rVV10 run on C6H14Cl2N2O2Zn (P-1, No. 2), pressure: 6 GPa finished: crystal density = 2.082 g/cm3, mean NN distance = 1.217 angstrom, distance from zinc to the closest atom in its first coordination shell = 2.023 angstrom, distance from zinc to the furthest atom in its first coordination sphere = 2.226 angstrom, change in cell volume = -19.98 %